DFT results

Compound, Space group, System, Method, Result
CaNi2Ge2, No. 139, -, PBEsol, shear modulus μ 43 GPa; Young's modulus E 113 GPa
Gd3Ni6Ga2, No. 229, "double counting: fixed, bands: pbesol, kelvin: 600", PBEsol+DMFT at 600 K with a fixed double counting, "proportion of states on the magnetic ions at the poorer edge of the DMFT band gap, defined as 0 if the gap is absent or set by a broad band 0.00 %"